TiTaWCo [F-43m]
functional: r2SCAN meta-GGA
density of states within about 0.4 eV of the Fermi level: 0.566 states/eV per atom

1T-lithium titanium disulfide [P-3m1]
functional: r2SCAN meta-GGA
density of states within about 0.4 eV of the Fermi level: 0.500 states/eV per atom

NbVCr4 [F-43m], 1 + 1 superlattice
functional: r2SCAN meta-GGA
density of states within about 0.4 eV of the Fermi level: 1.107 states/eV per atom

Ba4ZnCd [P4/mmm], 1 + 1 superlattice
functional: DFT (PBEsol)
density of states within about 0.4 eV of the Fermi level: 0.999 states/eV per atom

RhZn2Ga [P21/m]
functional: OFR2
density of states within about 0.4 eV of the Fermi level: 0.345 states/eV per atom

LaCuHgAu [C2/m], 2 + 2 superlattice
functional: r2SCAN meta-GGA
density of states within about 0.4 eV of the Fermi level: 0.544 states/eV per atom

NbSeS [P3m1], 3 + 3 superlattice
functional: r2SCAN+D3(BJ)
density of states within about 0.4 eV of the Fermi level: 0.532 states/eV per atom

BaAg2SbAs [P4/mmm], 2 + 2 superlattice
functional: TM
density of states within about 0.4 eV of the Fermi level: 0.353 states/eV per atom

CdNiSn2N4 [I-4], 1 + 1 superlattice
functional: BEEF-vdW
density of states within about 0.4 eV of the Fermi level: 0.322 states/eV per atom
spin polarisation near the Fermi level: -89.39 %
largest spin moment on one atom: 1.376 μB

TiNbIr2SiGe [P3m1], 1 + 1 superlattice
functional: N12-SX
remark: doubtful: the cells may differ in a second way, such as a distortion that only some of them made, so their differences needn't come from the stated change
density of states within about 0.4 eV of the Fermi level: 0.295 states/eV per atom

Mo2AsP [Pmm2], 1 + 1 superlattice
functional: OFR2
density of states within about 0.4 eV of the Fermi level: 0.446 states/eV per atom

Ir2Co3Ni3 [Pmn2_1], 2 + 2 superlattice
functional: DFT (PBEsol)
density of states within about 0.4 eV of the Fermi level: 1.226 states/eV per atom
spin polarisation near the Fermi level: -28.36 %
largest spin moment on one atom: 1.737 μB

ZrPdPtSi2 [I-4m2]
functional: BEEF-vdW
density of states within about 0.4 eV of the Fermi level: 0.541 states/eV per atom

MoIrCo2 [Amm2]
functional: r2SCAN meta-GGA
density of states within about 0.4 eV of the Fermi level: 0.654 states/eV per atom
spin polarisation near the Fermi level: -3.30 %
largest spin moment on one atom: 1.319 μB

1T-PdSe2 [P-3m1]
functional: rVV10
density of states within about 0.4 eV of the Fermi level: 0.434 states/eV per atom
shear modulus (Hill average): 21.35 GPa
Young's modulus (Hill average): 57.36 GPa
elastic constant C11: 124.8 GPa
elastic constant C12: 52.61 GPa
elastic constant C13: 41.09 GPa

ordered IrSn0.5Ge0.5 [P-6m2], 3 + 3 superlattice
functional: DFT (PBEsol)
density of states within about 0.4 eV of the Fermi level: 0.396 states/eV per atom

CdTi2C [R-3m]
functional: r2SCAN-L
density of states within about 0.4 eV of the Fermi level: 0.537 states/eV per atom

ordered Zr0.5Ti0.5Te [P-6m2], 4 + 4 superlattice
functional: r2SCAN meta-GGA
density of states within about 0.4 eV of the Fermi level: 0.381 states/eV per atom

B2 CoGa [Pm-3m]
functional: HSE06 hybrid DFT
density of states within about 0.4 eV of the Fermi level: 0.349 states/eV per atom

Hf2TaNbSi2 [Pma2], 2 + 2 superlattice
functional: HSE06 hybrid DFT
density of states within about 0.4 eV of the Fermi level: 0.419 states/eV per atom

Cr3Mo3Si2 [R32], 1 + 1 superlattice
functional: DFT-LDA
density of states within about 0.4 eV of the Fermi level: 0.650 states/eV per atom

Ta3Zn [Pm-3n]
functional: r2SCAN meta-GGA
density of states within about 0.4 eV of the Fermi level: 1.164 states/eV per atom

Ti2TaMoCu2 [P21/m], 2 + 2 superlattice
functional: r2SCAN meta-GGA
density of states within about 0.4 eV of the Fermi level: 0.699 states/eV per atom

Cu3Ag3Sn2 [P2_1/m], 2 + 2 superlattice
functional: DFT (PBEsol)
density of states within about 0.4 eV of the Fermi level: 0.278 states/eV per atom

La2Rh4Si4ON [P4/mmm], 1 + 1 superlattice
functional: r2SCAN meta-GGA
density of states within about 0.4 eV of the Fermi level: 0.367 states/eV per atom

TaW3 [Immm]
functional: r2SCAN meta-GGA
density of states within about 0.4 eV of the Fermi level: 0.383 states/eV per atom

TiHfCN [C2/m]
functional: HSE06 hybrid DFT
density of states within about 0.4 eV of the Fermi level: 0.243 states/eV per atom

Co2PtNi3 [Amm2]
functional: TM
density of states within about 0.4 eV of the Fermi level: 1.153 states/eV per atom
spin polarisation near the Fermi level: -68.82 %
largest spin moment on one atom: 1.859 μB

Mo4Co2CuNi [Pmm2], 1 + 1 superlattice
functional: HSE06 hybrid DFT
density of states within about 0.4 eV of the Fermi level: 0.570 states/eV per atom

MnV2Mo [Immm]
functional: DFT (PBEsol)
density of states within about 0.4 eV of the Fermi level: 0.724 states/eV per atom

Zr8Co2IrPt [P42_12], 2 + 2 superlattice
functional: DFT (PBEsol)
density of states within about 0.4 eV of the Fermi level: 1.237 states/eV per atom

IrSn2 [Fm-3m]
functional: r2SCAN meta-GGA
density of states within about 0.4 eV of the Fermi level: 0.407 states/eV per atom